At the r2SCAN+rVV10 level, C14H14ClN3O in P-1 shows a mean Bader charge on carbon atoms of 0.26 e, a mean Bader charge on hydrogen atoms of 0.14 e, a mean Bader charge on oxygen atoms of -1.26 e, a mean Bader charge on nitrogen atoms of -1.34 e and a mean Bader charge on chlorine atoms of -0.26 e.

At the DFT (r2SCAN) level, SrMnOS in Pnma shows a density of states effective mass for electrons of 0.49 m0, an effective density of states in the conduction band at 300 K of 8.7e+18 cm⁻³, a separation between the lowest conduction band and the next one of the same spin of 0.02 eV, an effective mass of a hole (m*<sub>h</sub>) of 7.2 m0, a density of states effective mass of holes of 9.8 m0 and an effective valence band density of states (300 K) of 7.7e+20 cm⁻³.

According to DFT (r2SCAN), Pd8Ge2P in C2/m has an atomic volume of 15 Å³/atom.

At the r2SCAN + spin-orbit coupling level, K<sub>2</sub>MgSnS<sub>4</sub> in I-4 shows a spin splitting of the valence band of 0.00 meV and a conduction-band spin splitting of 0.00 meV.